Computed values

An I atom (bonded to Cu of the surface) of reacted SiH2I2 (split into H2ISi (on Cu and O) and I (on Cu)) on clean Cu2O(111) (coverage = 0.81/nm2) was studied in r²SCAN+rVV10 (remark: another termination may be more stable; the surface is metastable, as it has a lower form; includes a rearrangement of the slab; other products may be lower), where its I(adsorbate)-Cu(surface) bond distance equals 2.41 Å and its vertical distance above the highest heavy atom of the adsorbate-free surface equals 1.7 Å.